First-principles data

crystal	symmetry	system	theory	surface energy per unit area [J/m²]
HfNb$_2$Sb	Cmcm	(001) surface, film thickness 7.1 Å	DFT (r2SCAN)	1.92
Cu$_2$SiSeTe$_2$	Cmc2$_1$	(010) surface, film thickness 10.5 Å	MACE-MPA-0 (machine-learned potential)	0.10